{"compound": "ordered WSe₁.₅Te₀.₅", "space_group": "P3m1", "system": "neutral W vacancy (VW) (site 3 of 4), calculated in a cell of 36 atoms", "method": "rMS-RPBEl", "remark": "doubtful", "net μ_spin per cell [μ_B]": 0.313, "maximum site-projected spin moment [μ_B]": 0.080}
{"compound": "AgTlSnF₆", "space_group": "P312", "system": "neutral interstitial Li (Liᵢ), calculated in a cell of 27 atoms", "method": "LMBJ", "net μ_spin per cell [μ_B]": 1, "maximum site-projected spin moment [μ_B]": 0.122}
{"compound": "low cristobalite (silicon dioxide)", "system": "O-site C (CO), doped with 6.25% carbon", "method": "LDA", "net μ_spin per cell [μ_B]": 2, "maximum site-projected spin moment [μ_B]": 1.667}
{"compound": "Fr₂GeP₂", "space_group": "Ibam", "system": "neutral Ge antisite on the P site (GeP), calculated in a cell of 30 atoms", "method": "GAM", "net μ_spin per cell [μ_B]": 1.001, "maximum site-projected spin moment [μ_B]": 0.264}
{"compound": "MnPd₁₂Au₃", "space_group": "P4/mmm", "system": "Pd-site Cu (CuPd) (site 5 of 5), 1 of 24 replaced", "method": "r2SCAN", "remark": "doubtful", "net μ_spin per cell [μ_B]": 11.64}
{"compound": "Ba2OsInO6", "space_group": "Fm-3m", "system": "Na substituting for Ba, 1 in 6", "method": "r2SCAN+D3(BJ)", "remark": "not the ground state", "net μ_spin per cell [μ_B]": 8, "maximum site-projected spin moment [μ_B]": 1.497}
{"compound": "BaCaMnTe₃", "space_group": "Cmcm", "system": "neutral Mn antisite on the Te site (MnTe) (6-fold site), calculated in a cell of 36 atoms", "method": "r2SCAN", "remark": "not the ground state", "net μ_spin per cell [μ_B]": 33, "maximum site-projected spin moment [μ_B]": 4.455}
{"compound": "lanthanum sesquisulfide", "space_group": "C2/m", "system": "neutral S vacancy (VS) (site 2 of 2), calculated in a cell of 30 atoms", "method": "r2SCAN", "remark": "doubtful: the moment doesn't fit the electron count, so bands are partly filled on this k-mesh", "net μ_spin per cell [μ_B]": 1.556, "maximum site-projected spin moment [μ_B]": 0.107}